crystal & case & theory & remark & transition-state energy relative to that on the clean surface, both referenced to the gas phase [eV] \\
\hline
reaction Rh(Me-amd)(CO)2* → Rh(Me-amd)(CO)* + CO* on Rh(111) precovered with 1.9 Me-amd per nm² & 1.57 nm² cell, Me-amd: N,N'-dimethylacetamidinate & RPBE//rev-vdW-DF2 & it binds differently on the clean surface; the top lies below the separated reactants or products & -0.06 \\